First-principles data

HfIr3Te2 (P-3m1); r2SCAN+D4; ΔE$_f$: -0.09 eV per atom
Pd$_3$SeTa$_5$ (P4/nmm, no. 129); r2SCAN; ΔE$_f$: -0.42 eV per atom
CoGePa (F$\bar{4}$3m, no. 216); r2SCAN; ΔE$_f$: -0.52 eV per atom
Mg$_2$N$_8$P$_3$V (R3, no. 146); r2SCAN; ΔE$_f$: -0.88 eV per atom
B3 BeS; r2SCAN; ΔE$_f$: -1.22 eV per atom; vs observed: formation enthalpy = -55.8 kcal/mol (298 K)
Nd$_2$O$_6$W (P2$_1$2$_1$2$_1$, no. 19); HSE06; ΔE$_f$: -3.03 eV per atom; vs observed: Nd2O6W (C2/c): formation enthalpy = -2831 kJ/mol
IrTe$_5$ (P$\bar{3}$m1, no. 164); vdW-DF-cx; ΔE$_f$: -0.07 eV per atom
Co$_3$CuO$_6$ (C2/m, no. 12); r2SCAN; ΔE$_f$: -1.07 eV per atom